Relaxed structures from a DFT study of AlMe2(OiPr) adsorbed on bare Cu2O(111)

They can include metastable forms and reference structures, such as a clean host or a free molecule. Learned potentials proposed many of the starting structures, and made any amorphous part.

A slab (1 Al, 5 C, 64 Cu, 13 H and 33 O atoms), relaxed in r2SCAN+rVV10 with the first 48 atoms held:
116
Lattice="11.9648 0 0 -5.9824 10.3618 0 0 0 33" pbc="T T F"
O 3.5 1.739 5
O 9.482 1.739 5
O 0.509 6.92 5
O 6.491 6.92 5
Cu -1.04 2.603 5.627
Cu 4.942 2.603 5.627
Cu -4.031 7.784 5.627
Cu 1.951 7.784 5.627
Cu 3.378 0.077 5.687
Cu 9.361 0.077 5.687
Cu 2.124 2.662 5.716
Cu 8.107 2.662 5.716
Cu 0.387 5.258 5.687
Cu 6.369 5.258 5.687
Cu -0.867 7.843 5.716
Cu 5.116 7.843 5.716
O 0.505 3.472 6.111
O 6.487 3.472 6.111
O -2.486 8.653 6.111
O 3.496 8.653 6.111
Cu -2.011 4.684 6.224
Cu 3.971 4.684 6.224
Cu -5.002 9.865 6.224
Cu 0.98 9.865 6.224
O -0.15 0.395 7.472
O 5.833 0.395 7.472
O -3.141 5.576 7.472
O 2.841 5.576 7.472
Cu 0.05 3.676 7.914
Cu 6.032 3.676 7.914
Cu -2.941 8.857 7.914
Cu 3.041 8.857 7.914
Cu 1.334 1.229 8.211
Cu 4.325 1.218 8.158
Cu 7.316 1.229 8.211
Cu 10.307 1.218 8.158
Cu -1.658 6.41 8.211
Cu 1.334 6.399 8.158
Cu 4.325 6.41 8.211
Cu 7.316 6.399 8.158
Cu 2.772 3.872 8.253
Cu 8.754 3.872 8.253
Cu -0.219 9.053 8.253
Cu 5.763 9.053 8.253
O 2.842 2.11 8.836
O 8.824 2.11 8.836
O -0.149 7.291 8.836
O 5.833 7.291 8.836
O 5.735 3.809 9.742
O -0.161 3.951 9.734
O 2.664 8.907 9.725
O -3.271 8.957 9.742
Cu -0.191 2.198 10.343
Cu 1.385 4.872 10.257
Cu -4.77 9.892 10.313
Cu 4.135 9.857 10.309
Cu 5.722 2.074 10.391
Cu 1.223 9.817 10.446
Cu -1.803 9.856 10.437
Cu -1.67 4.749 10.459
Cu 4.266 4.668 10.463
Cu 7.237 4.654 10.464
Cu -3.228 7.261 10.488
Cu 2.757 7.245 10.556
Cu 2.562 1.749 10.665
Cu 8.885 2.19 10.671
Cu 5.846 7.203 10.677
Cu -0.217 7.306 10.679
O 11.614 0.424 10.829
O 5.707 0.345 11.06
O 8.745 5.525 11.138
O 2.866 5.541 11.277
Cu 3.812 2.665 12.416
O 8.975 2.307 12.513
O 5.858 7.148 12.531
O -0.306 7.349 12.53
Cu 2.685 0.369 12.587
Cu 1.295 2.293 12.607
Cu 7.212 2.994 12.594
Cu 1.932 4.584 12.59
Cu -5.874 10.358 12.626
Cu 8.934 0.464 12.726
Cu -1.285 3.067 12.719
Cu 5.708 5.304 12.687
Cu 1.316 8.265 12.691
Cu 4.376 8.252 12.735
Cu -0.307 5.504 12.79
Cu 5.505 0.661 12.858
Cu -4.665 8.227 12.942
Cu -1.856 8.287 12.851
Cu 8.907 5.201 12.964
O 5.437 3.522 13.155
O 2.847 9.092 13.209
O 0.313 3.806 13.331
O -3.261 9.156 13.579
H 8.122 5.866 14.505
O 5.471 1.233 14.632
H 9.362 4.447 14.622
Al 5.495 3.03 14.897
C 8.744 5.204 15.161
O 7.11 3.458 15.37
H 3.018 3.157 15.522
H -1.662 10.082 15.458
C 5.244 0.268 15.663
H -2.528 5.861 15.689
H 0.101 9.932 15.704
C 3.933 3.618 15.912
H 3.789 4.702 15.852
H 6.227 5.94 16.022
C 7.78 4.443 16.087
H 5.153 0.773 16.628
C 6.84 5.427 16.77
H 8.405 3.958 16.853
H 3.981 3.367 16.976
H 7.398 6.18 17.33
H 6.174 4.905 17.457

A slab (64 Cu and 32 O atoms), relaxed in r2SCAN+rVV10 with the first 48 atoms held:
96
Lattice="11.9648 0 0 -5.9824 10.3618 0 0 0 26" pbc="T T F"
O 3.5 1.739 5
O 9.482 1.739 5
O 0.509 6.92 5
O 6.491 6.92 5
Cu -1.04 2.603 5.627
Cu 4.942 2.603 5.627
Cu -4.031 7.784 5.627
Cu 1.951 7.784 5.627
Cu 3.378 0.077 5.687
Cu 9.361 0.077 5.687
Cu 2.124 2.662 5.716
Cu 8.107 2.662 5.716
Cu 0.387 5.258 5.687
Cu 6.369 5.258 5.687
Cu -0.867 7.843 5.716
Cu 5.116 7.843 5.716
O 0.505 3.472 6.111
O 6.487 3.472 6.111
O -2.486 8.653 6.111
O 3.496 8.653 6.111
Cu -2.011 4.684 6.224
Cu 3.971 4.684 6.224
Cu -5.002 9.865 6.224
Cu 0.98 9.865 6.224
O -0.15 0.395 7.472
O 5.833 0.395 7.472
O -3.141 5.576 7.472
O 2.841 5.576 7.472
Cu 0.05 3.676 7.914
Cu 6.032 3.676 7.914
Cu -2.941 8.857 7.914
Cu 3.041 8.857 7.914
Cu 1.334 1.229 8.211
Cu 4.325 1.218 8.158
Cu 7.316 1.229 8.211
Cu 10.307 1.218 8.158
Cu -1.658 6.41 8.211
Cu 1.334 6.399 8.158
Cu 4.325 6.41 8.211
Cu 7.316 6.399 8.158
Cu 2.772 3.872 8.253
Cu 8.754 3.872 8.253
Cu -0.219 9.053 8.253
Cu 5.763 9.053 8.253
O 2.842 2.11 8.836
O 8.824 2.11 8.836
O -0.149 7.291 8.836
O 5.833 7.291 8.836
O 5.715 3.848 9.747
O -0.195 3.934 9.733
O 2.829 8.847 9.737
O -3.33 9.197 9.692
Cu -4.924 9.98 10.203
Cu 5.74 2.092 10.32
Cu 1.431 4.667 10.294
Cu 7.217 4.781 10.318
Cu 1.365 9.767 10.34
Cu -1.757 9.954 10.323
Cu -1.698 4.834 10.37
Cu -3.296 7.486 10.377
Cu -0.195 2.23 10.457
Cu 2.844 7.162 10.507
Cu 4.22 9.828 10.5
Cu 4.231 4.54 10.616
Cu -0.527 7.405 10.645
Cu 8.989 2.039 10.672
Cu 5.716 7.323 10.668
Cu 2.871 2.141 10.822
O 5.851 0.313 10.853
O -3.256 5.726 10.882
O 11.61 0.508 11.098
O 2.822 5.503 11.313
Cu 0.888 0.308 12.478
O 9.174 2.005 12.522
O 5.619 7.284 12.511
O -0.92 7.547 12.467
Cu 5.506 0.646 12.644
Cu 1.284 2.715 12.556
Cu 4.477 3 12.641
Cu 8.847 4.991 12.616
Cu 8.707 0.217 12.686
Cu 1.617 5.066 12.659
Cu 5.996 5.514 12.723
Cu 3.968 8.102 12.688
Cu 0.794 8.218 12.735
Cu 7.616 2.929 12.813
Cu -1.375 3.193 12.829
Cu -2.324 8.737 12.753
Cu -0.691 5.743 12.88
Cu 7.061 8.324 12.914
Cu 3.055 1.069 13.095
O 6.107 3.809 13.163
O 2.409 8.866 13.177
O 0.131 4.135 13.389
O -3.782 9.693 13.426
O 4.625 1.583 13.914
